DFT results

compound & case & theory & remark & result \\
\hline
a-InGaZnO (In:Ga:Zn = 5:1:3) & O atom (bonded to 2 In, 1 Ga and 1 Zn; 2.60 Å from the defect) at an O vacancy holding one H (charge -1; as H on metal; the missing O was bonded to 3 In and 1 Zn; nearest metals In at 1.6 Å, In at 2.0 Å, Zn at 2.1 Å, In at 2.7 Å and In at 3.4 Å) & LAK on r2SCAN geometries & such values missed their lab check; a learned potential made the glass; it may ionize in a larger cell; metals trap two of the electrons, and in HSE06 such forms are almost never as stable as charge +1 & ¹⁷O C_Q -2.09 MHz \\
amorphous In-Ga-Zn oxide (In:Ga:Zn = 1:4:1) & O atom (bonded to 1 In and 2 Ga; 2.64 Å from the defect) at interstitial H (charge +1; as a hydroxyl; nearest metals Zn at 2.4 Å, Ga at 2.5 Å, Ga at 2.5 Å, In at 2.7 Å and In at 2.8 Å) & LAK on r2SCAN geometries & such values missed their lab check; a learned potential made the glass & ¹⁷O C_Q 5.15 MHz \\
a-InZnO (In:Zn = 5:1) & O atom (bonded to 3 In and 1 Zn at 2.03 to 2.39 Å), pristine structure from quench run 4 & r²SCAN & such values missed their lab check; a learned potential made the glass & ¹⁷O C_Q 4.52 MHz; ηQ 0.13 \\
a-InGaO (In:Ga = 1:1) & O atom (bonded to 2 In and 2 Ga at 1.89 to 2.28 Å), pristine structure from quench run 8 & HSE06 on r2SCAN geometries & such values missed their lab check; a learned potential made the glass & ¹⁷O C_Q -2.84 MHz \\
a-InGaZnO (In:Ga:Zn = 3:2:1) & O atom (bonded to 3 In and 1 Ga; 2.79 Å from the defect) at an O vacancy holding two H (charge +2; as one H on metal and a hydroxyl; the missing O was bonded to 2 In and 1 Ga; nearest metals In at 2.0 Å, In at 2.1 Å, Ga at 2.8 Å, Ga at 3.0 Å and Ga at 3.4 Å) & HSE06 on r2SCAN geometries & such values missed their lab check; a learned potential made the glass & ¹⁷O C_Q -1.57 MHz \\
a-InZnO (In:Zn = 1:5) & O atom (bonded to 4 Zn; 3.08 Å from the defect) at an O vacancy (charge 0; the missing O was bonded to 4 Zn; nearest metals Zn at 1.7 Å, Zn at 1.8 Å, Zn at 1.9 Å, Zn at 2.1 Å and Zn at 3.2 Å) & LAK on r2SCAN geometries & such values missed their lab check; a learned potential made the glass; it may ionize in a larger cell & ¹⁷O C_Q 3.03 MHz \\
a-InGaO (In:Ga = 1:5) & O atom (bonded to 3 Ga; 3.83 Å from the defect) at an O vacancy holding two H (charge +2; as one H on metal and a hydroxyl; the missing O was bonded to 3 Ga; nearest metals Ga at 1.9 Å, Ga at 2.2 Å, Ga at 2.3 Å, In at 3.5 Å and Ga at 3.7 Å) & HSE06 on r2SCAN geometries & such values missed their lab check; a learned potential made the glass & ¹⁷O C_Q 5.77 MHz \\
a-InGaZnO (In:Ga:Zn = 2:3:1) & O atom (bonded to 1 In, 2 Ga and 1 Zn; 3.69 Å from the defect) at an O vacancy holding two H (charge +2; as one H on metal and a hydroxyl; the missing O was bonded to 2 In and 1 Ga; nearest metals Ga at 1.8 Å, In at 2.1 Å, In at 2.5 Å, Ga at 2.9 Å and Zn at 3.1 Å) & HSE06 on r2SCAN geometries & such values missed their lab check; a learned potential made the glass & ¹⁷O C_Q -1.35 MHz \\
amorphous In-Ga-Zn oxide (In:Ga:Zn = 3:1:1) & O atom (neighbours Ga at 1.87 Å (which has 4 O), In at 2.19 Å (5 O), In at 2.26 Å (3 O), In at 2.29 Å (6 O); 2.47 Å from the defect) at an O vacancy with one H 2.7 Å away (charge -1; as H on metal; the missing O was bonded to 2 In and 1 Ga; the metals nearest to the vacant site are In at 1.5 Å, Ga at 1.7 Å, In at 2.9 Å, Zn at 3.2 Å and In at 3.3 Å) & HSE06 on r2SCAN geometries & such values missed their lab check; a learned potential made the glass; metals trap two of the electrons, and in HSE06 such forms are almost never as stable as charge +1; includes a lasting rearrangement of the glass & ¹⁷O C_Q 2.62 MHz; ηQ 0.39 \\
amorphous Ga-Zn oxide (Ga:Zn = 2:1) & O atom (bonded to 2 Ga and 1 Zn; 3.60 Å from the defect) at an O vacancy (charge +2; the missing O was bonded to 3 Ga; nearest metals Ga at 2.5 Å, Ga at 3.3 Å, Zn at 3.3 Å, Zn at 3.4 Å and Ga at 3.5 Å) & r²SCAN & such values missed their lab check; a learned potential made the glass; includes a lasting rearrangement of the glass & ¹⁷O C_Q 4.46 MHz; ηQ 0.22 \\
amorphous InGaZnO4 of low density (5.53 g/cm³) & O atom (bonded to 1 In, 1 Ga and 1 Zn; 3.30 Å from the defect) at an O vacancy with one H 2.7 Å away (charge -1; as H on metal; the missing O was bonded to 2 In and 1 Zn; the metals nearest to the vacant site are Zn at 1.7 Å, In at 1.7 Å, In at 2.3 Å, Zn at 3.2 Å and In at 3.3 Å) & HSE06 on r2SCAN geometries & such values missed their lab check; a learned potential made the glass; metals trap two of the electrons, and in HSE06 such forms are almost never as stable as charge +1 & ¹⁷O C_Q 4.29 MHz \\
a-InGaZnO (In:Ga:Zn = 3:1:2) & O atom (bonded to 1 In and 3 Zn; 3.57 Å from the defect) at interstitial H (charge +1; as a hydroxyl; nearest metals In at 2.4 Å, In at 2.4 Å, Ga at 2.4 Å, Zn at 2.6 Å and Zn at 3.2 Å) & HSE06 on r2SCAN geometries & such values missed their lab check; a learned potential made the glass & ¹⁷O C_Q -2.74 MHz \\
a-InGaZnO (In:Ga:Zn = 2:1:2) & O atom (bonded to 2 In, 1 Ga and 1 Zn at 1.90 to 2.19 Å), pristine structure from quench run 6 & r²SCAN & such values missed their lab check; a learned potential made the glass & ¹⁷O C_Q -1.24 MHz; ηQ 0.85 \\
amorphous In-Ga oxide (In:Ga = 3:1) & O atom (bonded to 1 In and 2 Ga; 3.74 Å from the defect) at interstitial H (charge +1; as a hydroxyl; nearest metals Ga at 2.2 Å, In at 2.6 Å, In at 3.0 Å, Ga at 3.1 Å and In at 3.2 Å) & LAK on r2SCAN geometries & such values missed their lab check; a learned potential made the glass & ¹⁷O C_Q 4.29 MHz \\
Ga₂O₃ in the amorphous phase & O atom (bonded to 4 Ga; 3.14 Å from the defect) at interstitial H (charge +1; as a hydroxyl; nearest metals Ga at 2.3 Å, Ga at 2.6 Å, Ga at 2.7 Å, Ga at 2.7 Å and Ga at 2.9 Å) & r²SCAN & such values missed their lab check; a learned potential made the glass & ¹⁷O C_Q 1.64 MHz; ηQ 0.58 \\
a-InGaO (In:Ga = 2:1) & O atom (bonded to 2 In and 1 Ga; 3.05 Å from the defect) at an O vacancy holding two H (charge +2; as one H on metal and a hydroxyl; the missing O was bonded to 2 In and 2 Ga; nearest metals Ga at 1.9 Å, In at 2.2 Å, In at 2.3 Å, Ga at 3.3 Å and Ga at 3.5 Å) & LAK on r2SCAN geometries & such values missed their lab check; a learned potential made the glass & ¹⁷O C_Q -4.13 MHz \\
a-InGaZnO (In:Ga:Zn = 1:1:2) & O atom (bonded to 1 In, 1 Ga and 1 Zn at 1.82 to 2.12 Å), pristine structure from quench run 8 & r²SCAN & such values missed their lab check; a learned potential made the glass & ¹⁷O C_Q 5.37 MHz; ηQ 0.46 \\
a-InZnO (In:Zn = 1:1) & O atom (bonded to 4 In; to 3 In without the defect; 2.56 Å from the defect) at an O vacancy with one H 3.4 Å away (charge -1; as H on metal; the missing O was bonded to 3 In and 1 Zn; the metals nearest to the vacant site are Zn at 1.6 Å, In at 1.9 Å, In at 1.9 Å, In at 2.8 Å and In at 3.4 Å) & HSE06 on r2SCAN geometries & such values missed their lab check; a learned potential made the glass; it may ionize in a larger cell; metals trap two of the electrons, and in HSE06 such forms are almost never as stable as charge +1 & ¹⁷O C_Q 2.41 MHz \\
a-InZnO (In:Zn = 1:2) & O atom (bonded to 3 In and 1 Zn; 2.23 Å from the defect) at interstitial H (charge -1; as a hydroxyl; nearest metals Zn at 2.5 Å, Zn at 2.5 Å, In at 2.7 Å, In at 2.9 Å and Zn at 3.0 Å) & r²SCAN & such values missed their lab check; a learned potential made the glass; it may ionize in a larger cell; metals trap two of the electrons, and in HSE06 such forms are almost never as stable as charge +1; includes a lasting rearrangement of the glass & ¹⁷O C_Q 1.90 MHz; ηQ 0.41 \\
a-InGaZnO (In:Ga:Zn = 1:1:4) & O atom (bonded to 1 In, 1 Ga and 2 Zn at 1.90 to 2.25 Å), pristine structure from quench run 6 & r²SCAN & such values missed their lab check; a learned potential made the glass & ¹⁷O C_Q 3.01 MHz; ηQ 0.73 \\
a-GaZnO (Ga:Zn = 1:2) & O atom (bonded to 2 Ga and 2 Zn at 1.84 to 2.11 Å), pristine structure from quench run 5 & HSE06 on r2SCAN geometries & such values missed their lab check; a learned potential made the glass & ¹⁷O C_Q 2.12 MHz \\
a-InZnO (In:Zn = 2:1) & O atom (bonded to 2 In and 2 Zn at 1.91 to 2.26 Å), pristine structure from quench run 5 & HSE06 on r2SCAN geometries & such values missed their lab check; a learned potential made the glass & ¹⁷O C_Q -2.14 MHz \\
amorphous In-Ga-Zn oxide (In:Ga:Zn = 10:1:1) & O atom (bonded to 3 In and 1 Ga; 3.53 Å from the defect) at interstitial H (charge -1; as H on metal; nearest metals In at 1.8 Å, Ga at 2.3 Å, In at 2.9 Å, In at 2.9 Å and In at 3.7 Å) & r²SCAN & such values missed their lab check; a learned potential made the glass; usually not the lowest form at this charge & ¹⁷O C_Q -1.67 MHz; ηQ 0.89 \\
amorphous In-Ga oxide (In:Ga = 1:2) & O atom (bonded to 1 In and 2 Ga; 2.86 Å from the defect) at an O vacancy holding one H (charge +1; as H on metal; the missing O was bonded to 1 In and 2 Ga; nearest metals Ga at 1.9 Å, In at 2.2 Å, Ga at 2.3 Å, Ga at 3.1 Å and Ga at 3.7 Å) & r²SCAN & such values missed their lab check; a learned potential made the glass & ¹⁷O C_Q 4.79 MHz; ηQ 0.26 \\